compound; space group; case; method; result
AlZn₂Ag; Pmmn; -; DFT (PBEsol); "softest optical mode frequency at q = 0 (negative if unstable) 52.04 cm-1; electron-phonon coupling parameter 0.321; electron mean free path at 300 K 17.04 nm"
AlBaSr₂; P4mm; -; r2SCAN meta-GGA; softest optical mode frequency at q = 0 (negative if unstable) 49.59 cm-1
RhMoZrHf; P4mm; P = 3 GPa; DFT (PBEsol); softest optical mode frequency at q = 0 (negative if unstable) 97.97 cm-1
Cu₂GeSSe₂; Cmc2₁; -; DFT (PBEsol); softest optical mode frequency at q = 0 (negative if unstable) 50.31 cm-1
MgB₂GeN₄; I4̄2m; P = 16 GPa; r2SCAN meta-GGA; "softest optical mode frequency at q = 0 (negative if unstable) 336.5 cm-1; ⟨ε∞⟩ 4.921; direction-averaged n(0) 2.218; Δn (ne − no) 0.097"
CrVO4-type AlPO₄; -; -; r2SCAN meta-GGA; "softest optical mode frequency at q = 0 (negative if unstable) 232.8 cm-1; average lattice thermal conductivity at 300 K 19.56 W/m·K; orientation-averaged phonon thermal conductivity at 300 K for isotopically pure material 19.59 W/m·K"
B2CSe; I-42d; -; DFT (PBEsol); softest optical mode frequency at q = 0 (negative if unstable) 239.4 cm-1
Nb₂Ti₂CN₃; Imm2; -; PET-OMat-S (machine-learned potential); softest optical mode frequency at q = 0 (negative if unstable) 134.2 cm-1
TiHfC; Fmmm; -; DFT (PBEsol); softest optical mode frequency at q = 0 (negative if unstable) 93.40 cm-1
AlSrO₃; Pm3̄m; applied [110]–[001] shear of +1.5%; DFT (PBEsol); softest optical mode frequency at q = 0 (negative if unstable) 188.8 cm-1
Au₃Ti; Pm3̄m; -; DFT-LDA; softest optical mode frequency at q = 0 (negative if unstable) 55.08 cm-1
Hf₃N; P6₃22; -; DFT (PBEsol); softest optical mode frequency at q = 0 (negative if unstable) 83.12 cm-1
ordered HgSe₀.₅Te₀.₅; I4̄2d; -; PET-OMat-S (machine-learned potential); softest optical mode frequency at q = 0 (negative if unstable) 20.79 cm-1
PdCs₂F₆; P3̄m1; P = 5 GPa; DFT (PBEsol); "softest optical mode frequency at q = 0 (negative if unstable) 77.13 cm-1; ⟨ε∞⟩ 3.023; direction-averaged n(0) 1.739; Δn (ne − no) -0.029"
SO₂; P2₁2₁2₁; -; rVV10; softest optical mode frequency at q = 0 (negative if unstable) 58.85 cm-1
TlO; I4/mmm; -; DFT (PBEsol); softest optical mode frequency at q = 0 (negative if unstable) 79.53 cm-1
Co₄Fe; I4/m; -; r2SCAN meta-GGA; softest optical mode frequency at q = 0 (negative if unstable) 180.3 cm-1
chalcopyrite ZnGeAs₂; -; -2% [100] uniaxial strain; r2SCAN meta-GGA; softest optical mode frequency at q = 0 (negative if unstable) 73.99 cm-1
Al₂Be₂Si₂P₅N; P1; -1.2% [100] uniaxial strain; DFT (PBEsol); softest optical mode frequency at q = 0 (negative if unstable) 116.1 cm-1
ordered SrS₀.₅Te₀.₅; P4/mmm; fixed Ba₂STe cell; DFT (PBEsol); softest optical mode frequency at q = 0 (negative if unstable) -57.97 cm-1
RhLiS₂; P3̄m1; -; PET-MAD-S 1.6+D3(BJ) (machine-learned potential); softest optical mode frequency at q = 0 (negative if unstable) 209.8 cm-1
BaCo2F6; P-31m; +2.4% uniaxial strain along [11-20], other dimensions held; MACE-MPA-0 (machine-learned potential); softest optical mode frequency at q = 0 (negative if unstable) 80.80 cm-1
PbGeTe₄; I422; (001)-plane biaxial strain: +0.5%; r2SCAN meta-GGA; softest optical mode frequency at q = 0 (negative if unstable) -114.5 cm-1
Ga₂MgGeN₄; I4̄2m; -1% [001] uniaxial strain; HSE06 hybrid DFT; softest optical mode frequency at q = 0 (negative if unstable) 211.5 cm-1